r2SCAN on HSE06 geometries run on wurtzite ZnO (P63mc), Rh on Zn's site, charge 0, spin 3/2, about C3v symmetry finished: summed spin population Σρ(O) = 0.67 electrons, summed spin population Σρ(Rh) = 2.26 electrons, summed spin population Σρ(Zn) = 0.07 electrons
r2SCAN on HSE06 geometries run on tetragonal SrTiO3 (I4/mcm), Ti-site Os (Os_Ti), net charge +2, spin quantum number 1, approx. C1 local symmetry (remark: some of the distortion may be the host's own) finished: summed spin population Σρ(O) = 0.75 electrons, summed spin population Σρ(Os) = 1.16 electrons, summed spin population Σρ(Sr) = 0.02 electrons, summed spin population Σρ(Ti) = 0.07 electrons
PBEsol on HSE06 geometries run on monoclinic ZrO2 (P21/c), Ta on Zr's site, charge 0, spin 1/2, about C1 symmetry finished: summed spin population Σρ(O) = 0.28 electrons, summed spin population Σρ(Ta) = 0.48 electrons, summed spin population Σρ(Zr) = 0.24 electrons
HSE06 run on bixbyite Y2O3, Si-vacancy pair (Si_Y–V_O), charge state 0, total spin 1/2, Y site with CN = 6 (avg. Y–O 2.28 Å), point group ≈ C1 (remark: this charge is never the stable one) finished: summed spin population Σρ(O) = 0.28 electrons, summed spin population Σρ(Si) = 0.42 electrons, summed spin population Σρ(Y) = 0.30 electrons
PBEsol on HSE06 geometries run on low quartz (SiO2), Sn-Sn pair (Sn_Si–Sn_Si), q = -1, S = 1/2, approximately C1 symmetry (remark: a lower, rearranged state exists) finished: summed spin population Σρ(O) = 0.63 electrons, summed spin population Σρ(Si) = 0.02 electrons, summed spin population Σρ(Sn) = 0.35 electrons
PBEsol on HSE06 geometries run on rutile (TiO2), Ti-site Ta (Ta_Ti), spin-1/2 center with charge 0 and roughly C_2v symmetry (remark: the defect's images may have set the spin's place) finished: summed spin population Σρ(O) = 0.03 electrons, summed spin population Σρ(Ta) = 0.00 electrons, summed spin population Σρ(Ti) = 0.97 electrons